wolfram (Im-3m), ordered alloy with Pt on 1 of 16 W sites, charge-neutral W15Pt cell with Pm-3m symmetry, uniaxial tensile loading along [100], all other stress components relaxed to zero
functional: DFT-r2SCAN
stored elastic energy at 1% elongation: 1.7 meV/atom
stored elastic energy at 2.5% elongation: 10.4 meV/atom
stored elastic energy at 5% elongation: 38.6 meV/atom
stored elastic energy at 7.5% elongation: 79.2 meV/atom
stored elastic energy at 10% elongation: 127.8 meV/atom
stored elastic energy at 12.5% elongation: 179.5 meV/atom